Simulation summary

Crystal & Symmetry & System & Method & Remark & Result \\
\hline
Pb$_6$Se$_5$ (lead selenide) & C2/m, No. 12 & mobile holes (h⁺) & r2SCAN with spin–orbit coupling & The undoped crystal's own electrons and holes change the coefficient by 10 μV/K or more up to 10²⁰ per cm³ at 300 K, up to 10²¹ at 600 K and up to 10²¹ at 900 K, and the second set's often at heavier doping and lower temperature too. Those values, of which some even have their sign reversed, hang on the overlap, and on giving electrons and holes the same relaxation time. r2SCAN can close a real gap. HSE06 gives these bands no gap & Seebeck coefficient at 900 K (doping 1e+18 per cm³) -9 μV/K; Seebeck coefficient at 900 K (doping 1e+19 per cm³) -9 μV/K; Seebeck coefficient at 900 K (doping 1e+20 per cm³) -3 μV/K; Seebeck coefficient at 900 K (doping 1e+21 per cm³) 31 μV/K \\
Sr$_6$TeSe$_2$S$_3$ & C2/m, No. 12 & T/K = 300 & r2SCAN+rVV10 & - & frequency below which heat is carried in 100 nm grains (50%) 62 cm-1; frequency below which heat is carried in 100 nm grains (90%) 118 cm-1 \\
Ba2AgP & R-3m & at 300 K & r2SCAN+rVV10 & - & cubic forces at classical thermal displacements percent of harmonic 24; four phonon percent of heat carrying phonons scattering 11; tunnelling percent of conductivity 8 \\
V$_6$C$_5$ (vanadium carbide) & P3$_1$12, No. 151 & T/K = 600 & r²SCAN & metallic, and in good metals electrons carry most of the heat; by PBEsol, their part is 13 W/(m K) at 300 K; the lattice part leaves out scattering by electrons, so may be too high & lattice thermal conductivity (a) 21 W/(m K); lattice thermal conductivity (b) 21 W/(m K); lattice thermal conductivity (c) 19 W/(m K) \\
Nb$_2$CAs MAX phase & P6$_3$/mmc, No. 194 & - & r²SCAN & - & highest phonon energy 75 meV \\
LiFe$_2$F$_6$ (lithium iron fluoride) & P4$_2$nm, No. 102 & - & r2SCAN+U & - & calculated least direct gap 0.98 eV \\
KCoO2 & I-42d & - & r2SCAN+U and HSE06 & signs depend on the cell's orientation & piezoelectric stress coefficient (e14) 0.34 C/m²; piezoelectric stress coefficient (e36) 2.15 C/m² \\
WBa$_4$N$_4$Cl$_2$ & P2$_1$/m, No. 11 & - & r2SCAN+rVV10 and r2SCAN & - & electron Frohlich coupling 3.02; electron polaron binding 100 meV; electron polaron mass 1.3 m_e; hole Frohlich coupling 7.29; mean longitudinal polar phonon 32 meV \\
InSrAsO & P6$_3$mc, No. 186 & mobile holes (h⁺) & HSE06 with spin–orbit coupling & - & highest power factor over relaxation time (300 K) 6.1 ×10¹⁰ W/(m K² s); highest power factor over relaxation time (600 K) 20 ×10¹⁰ W/(m K² s); highest power factor over relaxation time (900 K) 36 ×10¹⁰ W/(m K² s) \\
AgIn5S8 & P-42m & at 600 K & r2SCAN+rVV10 & - & frequency below which heat is carried (50%) 31 cm-1; frequency below which heat is carried (90%) 89 cm-1 \\
Ga$_3$AlP$_4$ (gallium aluminum phosphide) & I$\bar{4}$2m, No. 121 & T/K = 600 & r²SCAN & - & cubic forces at classical thermal displacements percent of harmonic 22; four phonon percent of heat carrying phonons scattering 14; tunnelling percent of conductivity 1 \\
MgCu$_2$GeSe$_4$ & I$\bar{4}$2m, No. 121 & - & HSE06 with spin–orbit coupling & - & undoped Seebeck coefficient with scattering by density of states (600 K) -954 μV/K; undoped Seebeck coefficient with scattering by density of states (900 K) -630 μV/K \\
filled skutterudite Os$_4$ThAs$_{12}$ & - & - & r²SCAN & - & strongest infrared line 192 cm-1; strongest infrared line's intensity 2766 km/mol; total infrared intensity 7458 km/mol; highest polar longitudinal frequency 265 cm-1 \\
Ba$_3$W$_2$O$_9$ (barium tungsten oxide) & R$\bar{3}$c, No. 167 & - & r²SCAN & - & percent change of axes for 1 percent of volume (a) 0.27; percent change of axes for 1 percent of volume (c) 0.46 \\
Be4TeO7 & F-43m & holes & r2SCAN with spin–orbit coupling & - & Seebeck coefficient at 300 K (doping 1e+18 per cm³) 735 μV/K; Seebeck coefficient at 300 K (doping 1e+19 per cm³) 537 μV/K; Seebeck coefficient at 300 K (doping 1e+20 per cm³) 341 μV/K; Seebeck coefficient at 300 K (doping 1e+21 per cm³) 162 μV/K \\
olivine-type HoNaGeO$_4$ & - & T/K = 300 & r²SCAN & - & frequency below which heat is carried in 100 nm grains (50%) 68 cm-1; frequency below which heat is carried in 100 nm grains (90%) 179 cm-1 \\